First-principles data

crystal & symmetry & case & functional & volume change at 15% tensile strain [%] & volume change at 17.5% tensile strain [%] & volume change at 20% tensile strain [%] & volume change at 22.5% tensile strain [%] \\
\hline
Mo₅Si₃ & I4/mcm & W5Si3-type structure, in tension along [100], other stresses relaxed & r²SCAN & 6.5 & 7.6 & 8.7 & 9.8 \\